intermetallic Pd4AuZn5 in P4/mmm, neutral Zn antisite on the Au site, 40-atom cell / N12 / density of electronic states g(E) within roughly 0.4 eV on either side of the Fermi level 0.268 states/eV per atom
intermetallic Pd4Cu in I4/mmm, Ag-for-Cu substitution, 1 in 5 / vdW-DF-C09 (remark: doubtful: it includes the strain energy of another functional's geometry) / substitution energy E_sub 0.40 eV
Zr3Pd2NiAl3 in P-62m / GGA-PBEsol / mean atomic volume 16.8 A^3/atom
Ga3Al4P2As5 in R3m, neutral As-on-Ga antisite (site 3 of 3), 56-atom cell, from the pure elements / GGA-PBEsol / E_form 2.04 eV
intermetallic IrCoCuAl(110) surface in F-43m, 6.2 Å film / r²SCAN / density of electronic states g(E) within roughly 0.2 eV on either side of the Fermi level 0.551 states/eV per atom / spin polarization around the Fermi energy -36.21 % / highest spin magnetic moment among all atomic sites 1.828 Bohr magnetons
YPd2Sn, (110) film, about 7 Å thick, with Rh for the outermost Pd / r²SCAN / calculated bandgap energy 0.00 eV
Mg2Zn5O7 in R-3m, Al substituting for Zn (site 2 of 3), 20% Al / HSE (remark: doubtful) / total magnetization of the cell 0.125 Bohr magnetons / highest spin magnetic moment among all atomic sites 0.046 Bohr magnetons
Rb2HOCl in P21/m / GGA-PBEsol / calculated minimum vertical band gap 3.637 eV